DFT results

When H-LaBO3 in P21/m (-2% uniaxial strain along [001]) is calculated with PBE+D3, the mean electron effective mass is 2.86 electron masses. We ran GGA-PBE on In$_2$AlGaO$_6$ in R$\bar{3}$ (under 15 GPa) and found that its mean electron effective mass is 0.25 electron masses. We ran rev-vdW-DF2 on GeZnO$_2$ in P4mm and found that its mean electron effective mass is 0.88 electron masses. When Al$_4$AsPSb$_2$ in Pm is calculated with GGA-PBE, the mean electron effective mass is 0.33 electron masses. When WMoS$_2$Se$_2$ in Cm is calculated with r2SCAN+rVV10, the mean electron effective mass is 0.65 electron masses. We ran DFT-LDA on PbHgSe$_2$ in P3m1 (remark: doubtful) and found that its mean electron effective mass is 0.28 electron masses. When TaVO$_5$ in Pm is calculated with DFT-LDA (remark: doubtful), the mean electron effective mass is 0.61 electron masses. We ran GGA-PBE on GeTiO$_3$ in Amm2 (remark: doubtful) and found that its mean electron effective mass is 1.44 electron masses.